r2SCAN on r2SCAN+rVV10 geometries gives a surface Co atom (bonded to 9 Co, and to O of the adsorbate; 0.1 Å above the adsorbate-free surface's top heavy atom; one of 2 alike) beside intact adsorbed acetic acid on uncovered (0001) face of cobalt (areal coverage of 1.19 per square nanometer) a Bader charge on Co in the ground state of 0.13 e, an atoms-in-molecules (AIM) charge on Co with the core vacancy present and its charge counted of 0.01 e, a site-resolved Co spin moment in the electronic ground state of 1.89 Bohr magnetons and a Co local spin moment in the core-ionized state of 0.55 Bohr magnetons.